First-principles data

Task: estimate the HISS+SOC result for Zn2AuMg (100) (space group I4/mmm, #139) (10.1-Å-thick slab).
Answer: density of states within about 0.2 eV of the Fermi level 0.248 states/eV per atom